Computed values

an O vacancy with added F near the interface of amorphous Al2O3 on amorphous SiO2, 0.6 Å into the amorphous Al2O3 from interface 1 by DFT-HSE06 (remark: one site in one model; includes a wider rearrangement of the stack; an unsure charge correction; not checked against measurements) -> energy to release F to an interstitial site 4.7 Å into amorphous SiO2, Fermi level at mid-gap of amorphous Al2O3 4.60 eV